Ni₂TeCS₂ (P2₁)
functional: PET-OMat-S (machine-learned potential)
bulk modulus B_0: 76 GPa

CoNi₃Sn₄ (P2/m)
functional: MACE-MPA-0 (machine-learned potential)
minimum optical phonon frequency ω_min at the Γ point (imaginary modes negative): 64.58 cm-1

Hf₂Ta₃C₅ (R3̄m), -1% [11̄00] uniaxial strain
functional: DFT (PBEsol)
DOS within ~0.2 eV of E_F: 0.253 states/eV per atom
energy relative to the unstrained structure: 2.111 meV per atom
uniaxial tensile stress (negative in compression): -5.383 GPa

InGa₂P₃ (I4̄m2), +6.75% [100]/[001] shear strain
functional: GLLB-SC
computed band-gap energy: 1.58 eV